Zr6NO (space group R-3), As substituting for N, 1 in 4
functional: r2SCAN+SOC
DOS near E_F (about ±0.4 eV): 0.612 states/eV per atom

La2PdSi3 (space group P6/mmm), neutral Pd-on-La antisite (next to 12 Si), 24-atom cell, from the pure elements
functional: GGA-PBEsol
ΔE_f: 3.6 eV

KFrCl2 (space group #166), (11-20) surface, 11.7 Å film
functional: HSE
average distance from each atom to its closest neighbor: 3.206 Å
slab thickness d between the centres of the outermost atoms: 9.812 Å
separation of the closest pair of atoms: 3.042 Å

Pd3Co3Fe2 (space group #156)
functional: GGA-PBEsol
lattice parameter a: 2.646 Å
unit cell dimension c: 16.44 Å
theoretical density: 10.13 g/cm³
average distance from each atom to its closest neighbor: 2.485 Å
separation of the closest pair of atoms: 2.410 Å

Fe6Co3Pt2Ni (space group P4mm), Ir substituting for Co (14-fold site), 16.7% Ir
functional: GGA-PBEsol
DOS near E_F (about ±0.4 eV): 1.015 states/eV per atom
degree of spin polarisation around E_F: -40.13 %
net magnetic moment of the simulation cell (spin only): 43.74 Bohr magnetons
maximum atom-resolved spin moment: 2.910 Bohr magnetons

Ni4Au5 (space group #139)
functional: SevenNet-0 (machine-learned potential)
remark: doubtful: it relaxed to a cell whose proportions differ from the given one's by over 8%
Hill shear modulus: 22.77 GPa
E_VRH: 65.08 GPa
elastic stiffness constant C11: 183.9 GPa
elastic stiffness constant C12: 149.6 GPa
elastic stiffness constant C13: 142.9 GPa
elastic stiffness constant C33: 156.1 GPa

Sn8Au2NiCo (space group #139)
functional: vdW-DF3-opt1
remark: doubtful
alloy formation enthalpy from the P4/mmm parent compounds NiAuSn4 and CoAuSn4: -1.113 meV/atom

RuLa6Te5 (space group #12), (100) surface, 11.0 Å film
functional: r²SCAN
average distance from each atom to its closest neighbor: 2.998 Å
slab thickness d between the centres of the outermost atoms: 10.46 Å
separation of the closest pair of atoms: 2.714 Å

Ba5Sb4 (space group #14), K_Ba (site 1 of 3), 1 in 20
functional: optB88-vdW
remark: doubtful: it includes the strain energy of another functional's geometry
ΔE_sub: 1.1 eV

Al2Pt4YMg, slab model of the (11-20) surface, about 9 Å thick (on the ordered crystal's own axes), with Cd for the outermost Mg
functional: HISS
vacuum work function: 4.5 eV

Cd3Mg2S3Te2 (space group #160), (11-20) surface, 8.5 Å film
functional: r2SCAN+D3(BJ)
E_surf: 0.4 J m-2

TiNbAl2 (space group P4/mmm), Ta substituting for Nb, 1 in 8
functional: HSE
DOS near E_F (about ±0.4 eV): 0.435 states/eV per atom